crystal, case, functional, remark, result
OH-covered a-SiO2 with 4.1 OH nm⁻², "reaction O-H* + O-SiH(NMe2)2* → (O)2SiH(NMe2)* + HNMe2 (later ligand exchange; following O-H* + SiH(NMe2)3 → O-SiH(NMe2)2* + HNMe2; the grafted Si is bonded to one O of the surface), 1.45 nm² cell", RPBE//r2SCAN+rVV10, r2SCAN+rVV10 missed its lab check on barriers; one patch of a glass that a learned potential made, ΔE‡ 0.48 eV; activation energy of the reverse reaction starting from the adsorbed products 0.79 eV
amorphous HfO2 film surface with an areal OH density of 6.7/nm², "reaction O-H* + Hf(OtBu)4 → O-Hf(OtBu)3* + tBuOH (Hf(OtBu)4 = tetrakis(tert-butoxo)hafnium) at a full inhibitor layer of acetic acid (bound by AcOH + OH* → C2H3O2* + H2O; 6.7 per nm²), less one molecule per cell,, 1.19 nm² cell", optB88-vdW//r2SCAN+rVV10, "not checked against measurements; a higher saddle may lie on the way; a surface atom is drawn up, over an unknown barrier; an unconfirmed saddle; crowded by its periodic images; one patch of a glass that a learned potential made", energy barrier with respect to the adsorbed state 1.21 eV
Ru(0001) (clean surface), "reaction SiMe2(C2H4CF3)(NMe2) → SiMe2(C2H4CF3)* + NMe2* (SiMe2(C2H4CF3)(NMe2) = (dimethylamino)dimethyl(3,3,3-trifluoropropyl)silane), 1.01 nm² cell", r2SCAN+rVV10, this method missed its lab check on barriers; crowded by its periodic images, energy barrier with respect to the adsorbed state 1.07 eV; transition-state energy relative to the separated reactants -0.57 eV
"Si(100)-(2×1), with one Cl on each dimer atom", "reaction Cl* + SiHCl3 → H* + SiCl4, 1.18 nm² cell", r2SCAN+rVV10, this method missed its lab check on barriers, energy barrier with respect to the adsorbed state 1.94 eV; transition-state energy relative to the separated reactants 1.68 eV
clean molybdenum (110) surface, "reaction BH3 → BH2* + H* (dissociative adsorption), 1.12 nm² cell", RPBE//r2SCAN+rVV10, r2SCAN+rVV10 missed its lab check on barriers, activation energy with respect to the adsorbed reactant 0.35 eV; transition-state energy relative to the separated reactants -2.08 eV; reverse barrier 0.25 eV
otherwise H-covered Ge(001) with a (2×1) reconstruction, "reaction AsH3(g) → AsH2* + H* (dissociative adsorption) at the two atoms of one dimer (bare Ge and bare Ge), 2.56 nm² cell", RPBE//r2SCAN+rVV10, r2SCAN+rVV10 missed its lab check on barriers, activation energy with respect to the adsorbed reactant 0.67 eV; transition-state energy relative to the separated reactants 0.45 eV; reverse barrier 1.64 eV
Cu(110) (clean surface), "reaction SiMe3(NMe2) → SiMe3* + NMe2* (SiMe3(NMe2) = (dimethylamino)trimethylsilane), 1.08 nm² cell", RPBE//r2SCAN+rVV10, r2SCAN+rVV10 missed its lab check on barriers; a lower path may exist, energy barrier with respect to the adsorbed state 1.75 eV; transition-state energy relative to the separated reactants 2.30 eV
amorphous SiN:H network in which H makes up 20% of the atoms (Si44N62H26 cell), "reaction Si-H + H2S → Si-SH + H2 of one molecule with one Si-H bond, mean over 3 typical bonds", PBE0-D3(BJ) on r2SCAN+rVV10 geometries, "barely checked against measurements; the glass is a bond-switching model; probably about 0.2 eV too low, to judge by coupled cluster on molecules; at some sites it includes the molecule's move from another atom, where it may react more easily", ΔE‡ relative to the molecule's lowest minimum beside the bond 1.42 eV
"Si0.5Ge0.5(100)-(2×1), with one Cl on each dimer atom", "etch step (*Ge)2SiCl2 + HCl(g) → (*Ge)SiCl3 + *GeH (HCl breaking the Si-Ge back bond; once the site has reacted with 1 Cl2), at the Si that starts bonded to Cl at 2.03, Cl at 2.09, Ge at 2.37 and Ge at 2.43 Å, whose 2.37 Å bond breaks, 1.22 nm² cell", r2SCAN+rVV10, this method missed its lab check on barriers; a lower path may exist; includes the strain of a crowded layer; one random arrangement of the alloy; other bonds change too, reaction barrier measured from the adsorbed initial state 1.66 eV; transition-state energy relative to the separated reactants 1.47 eV; reverse barrier 1.47 eV; overall barrier height (largest energy of any state relative to any preceding state) 1.66 eV
"hydroxylated ZrO2(-111) in the monoclinic phase, with 4.5 bridging OH/nm²", "reaction O-H* + Ru(chd)(CO)3 → O-Ru(CO)3(chd·H)* (Ru(chd)(CO)3 = tricarbonyl(1,3-cyclohexadiene)ruthenium), 1.33 nm² cell", r2SCAN+rVV10, this method missed its lab check on barriers; a lower path may exist, energy barrier with respect to the adsorbed state 2.14 eV; transition-state energy relative to the separated reactants 1.25 eV
"β-Si3N4(0001) (NH2: 6.0 nm⁻², NH: 6.0 nm⁻²)", "etch step (*N)2(*NH)SiH + HF(g) → (*N)2(*NH)SiF + H2(g) (HF replacing H), 1.50 nm² cell", HSE06-D3(BJ)//r2SCAN+rVV10 with a ωB97M-V cluster correction, r2SCAN+rVV10 missed its lab check on barriers, reaction barrier measured from the adsorbed initial state 1.66 eV; transition-state energy relative to the separated reactants 1.17 eV; reverse barrier height measured from the adsorbed product state 2.78 eV
amorphous silicon oxycarbide with 9% C and no H (modelled as Si42C10O64), "reaction Si-O + H2O → Si-OH + H-O of one molecule with one Si-O bond, at one 1.67 Å bond picked for a low transition state, with the attacked Si bonded to 4 O, and the leaving O to 2 Si at an angle of 133° to the bond", PBE0-D3(BJ) on r2SCAN+rVV10 geometries, "barely checked against measurements; the glass is a bond-switching model; other bonds change too; probably about 0.2 eV too low, to judge by coupled cluster on molecules; includes the molecule's move from another atom, where it may react more easily", ΔE‡ relative to the molecule's lowest minimum beside the bond 0.63 eV
clean GaP(001) with the (2×4) mixed-dimer reconstruction, "reaction PH3(g) → PH2* + H* (dissociative adsorption; PH2 goes to the Ga atom and H to the P atom) at the two atoms of one dimer (bare Ga and bare P), 2.36 nm² cell", r2SCAN+rVV10, this method missed its lab check on barriers, activation energy with respect to the adsorbed reactant 0.95 eV; transition-state energy relative to the separated reactants 0.23 eV; reverse barrier 1.20 eV
clean Ti(0001) slab, "etch step CHF3(g) → CHF (on 3 Ti) + 2 F (each on 3 Ti) (CHF3 breaking its C-F bond), 1.19 nm² cell", RPBE//r2SCAN+rVV10, not checked against measurements; its electronic state is in doubt; r2SCAN+rVV10's magnetism here may be an artefact, reaction barrier with respect to the adsorbed reactant 0.70 eV; transition-state energy relative to the separated reactants 0.82 eV; reverse barrier 6.48 eV; highest overall barrier between any state and a later state on the energy profile 0.82 eV
adsorbate-free anatase TiO2(101), "etch step (*F)(*O)TiF3 → the surface without it + TiF4(g) (TiF4 leaving; once the site has reacted with 4 HF), 1.16 nm² cell", rev-vdW-DF2//r2SCAN+rVV10, not checked against measurements; the products lie above the transition state; the saddle covers only part of the step, "Ea from an intermediate 0.31 eV; Ea,overall (largest rise from any state to a later one, incl. desorption) 1.36 eV"
W(110) with 3.5 Cl/nm² on the terrace, "etch step *WO2Cl + *Cl → WO2Cl2(g) (the W is an adatom, and takes Cl from the terrace), 1.13 nm² cell", RPBE//r2SCAN+rVV10, not checked against measurements, "kinetic barrier 0.38 eV; Ea,rev (from the adsorbed products) 0.05 eV; Ea,overall (largest rise from any state to a later one, incl. desorption) 3.04 eV"
amorphous WO3 with 4.1 OH/nm² (model of the native oxide on W), "reaction MoCp2H2 → MoH(C5H5)2* + H* (MoCp2H2 = bis(cyclopentadienyl)dihydridomolybdenum), 1.46 nm² cell", rev-vdW-DF2//r2SCAN+rVV10, r2SCAN+rVV10 missed its lab check on barriers; a higher saddle may lie on the way; an unconfirmed saddle; one patch of a glass that a learned potential made, energy barrier with respect to the adsorbed state 1.35 eV; transition-state energy relative to the separated reactants 0.13 eV
otherwise H-covered 4H-SiC(000-1) with bilayer steps, "reaction PH3(g) → PH2* + H* (dissociative adsorption; PH2 goes to the Si atom and H to the C atom) at an atom of a step's edge and a top atom bonded to it (bare Si and bare C), 2.62 nm² cell", r2SCAN+rVV10, this method missed its lab check on barriers, activation energy with respect to the adsorbed reactant 0.61 eV; transition-state energy relative to the separated reactants -0.22 eV; reverse barrier 2.70 eV
amorphous MoO3 with 4.1 OH/nm² (model of the native oxide on Mo), "reaction Hf(OtBu)4 → Hf(OtBu)3* + OtBu* (Hf(OtBu)4 = tetrakis(tert-butoxo)hafnium), 1.46 nm² cell", optB88-vdW//r2SCAN+rVV10, "r2SCAN+rVV10 missed its lab check on barriers; from a constrained structure, not a true saddle; one patch of a glass that a learned potential made", energy barrier with respect to the adsorbed state 0.07 eV; transition-state energy relative to the separated reactants -1.42 eV
Nb(110) with 0.8 Cl/nm² on the terrace, "etch step *NbO + *Cl → NbOCl(g) (the Nb is an adatom, and takes Cl from the terrace), 1.23 nm² cell", rev-vdW-DF2//r2SCAN+rVV10, not checked against measurements; its electronic state is in doubt; the saddle may be that of another motion, "kinetic barrier 0.39 eV; barrier for the reverse step, starting from an intermediate 0.27 eV"
clean (0001) face of α-phase Al2O3, "etch step *Al + *OH + HBr(g) → *Al-Br + H2O(g) (HBr turning OH into H2O; once the site has reacted with 1 HBr), 1.37 nm² cell", r2SCAN+rVV10, not checked against measurements; the barrier may be largely the molecule's release from another site, "reaction barrier measured from the adsorbed initial state 0.68 eV; transition-state energy relative to the separated reactants -0.32 eV; reverse barrier height measured from the adsorbed product state 0.63 eV; effective activation energy Ea,eff (largest rise from any state to any subsequent state, desorption included) 1.67 eV"
pristine (100) surface of TiN, "reaction BuSH → SH* + C4H9* (BuSH = butanethiol), 1.16 nm² cell", RPBE//r2SCAN+rVV10, r2SCAN+rVV10 missed its lab check on barriers, energy barrier with respect to the adsorbed state 0.95 eV; transition-state energy relative to the separated reactants 1.13 eV
clean Al0.5Ga0.5As (110) facet, "reaction AsH3(g) → AsH2* + H* (dissociative adsorption; AsH2 goes to the Ga atom and H to the As atom) at two bonded surface atoms (bare Ga and bare As), 1.36 nm² cell", RPBE//r2SCAN+rVV10, r2SCAN+rVV10 missed its lab check on barriers; one random arrangement of the alloy, activation energy with respect to the adsorbed reactant 1.19 eV; transition-state energy relative to the separated reactants 1.14 eV; reverse barrier 1.23 eV
"Cu2O(100) surface bearing 5.6 bridging OH groups per nm², representing the native oxide of copper", "reaction C5H7O2* + H* → Hacac at a full inhibitor layer of acetylacetone (enol) (bound by Hacac + OH* → C5H7O2* + H2O; 2.8 per nm²), 1.43 nm² cell", optB88-vdW//r2SCAN+rVV10, r2SCAN+rVV10 missed its lab check on layers' densities and losses; the saddle may be that of another motion, energy barrier to reaction 1.86 eV